Compound  Symmetry  Functional  Remark  ΔE_f [eV per atom]
Ga4AlPN3Sb  #8  PET-MAD-S 1.6 (machine-learned potential)  -  -0.31
Lu3InC2F4  Cm  DFT-PBEsol  -  -2.07
K2PbHgCl6  R3  PET-MAD-S 1.6 (machine-learned potential)  -  -1.55
V5Mo2  I4/mmm  PET-OMAD-S (machine-learned potential)  -  -0.08
CsNbI6  #166  DFT-PBEsol  -  -0.90
Ti3Cu  #223  PET-OMAD-S (machine-learned potential)  -  -0.04
W2SiP  #99  DFT-PBEsol  -  -0.38
Ag4TeSe5  #87  DFT-r2SCAN  -  -0.08
WMoVC3  P-6  DFT (LDA)  doubtful: it includes the strain energy of another functional's geometry  -0.18
CoPt2Ni  P4/mmm  SevenNet-l3i5 (machine-learned potential)  -  -0.12
TiPdAl  P63/mmc  OFR2  -  -0.67
Ag2ZnSiSe2S2  Pc  DFT (LDA)  doubtful: it includes the strain energy of another functional's geometry  -0.42
LaNbO4  #88  DFT-HSE06  -  -3.34
In3Ga5Sb8  #119  DFT-PBEsol  -  -0.07
CaAg2Ge2  #139  SevenNet-l3i5 (machine-learned potential)  -  -0.31
Mg2Sc2N2SO  #139  OFR2  -  -1.90